crystal, space group, case, method, E_strained − E_unstrained [meV/atom], mean in-plane stress σ_∥ (positive = tensile) [GPa]
α-tin monosulfide, Pnma, "+3% (100) biaxial strain, out-of-plane dimension fixed", rev-vdW-DF2, 11.37, 2.341
LaCoO3 (lanthanum cobaltite), Imma, -1.5% (010) biaxial strain, CHGNet 0.3.0 (machine-learned potential), 2.578, -2.335
La3BePS4, P-43m, +3.6% (111) biaxial strain, DFT-PBEsol, 22.93, 4.016
anti-CdI2-type tantalum hemicarbide, -, -1.5% (0001) biaxial strain, PET-MAD-S 1.6 (machine-learned potential), 8.934, -6.889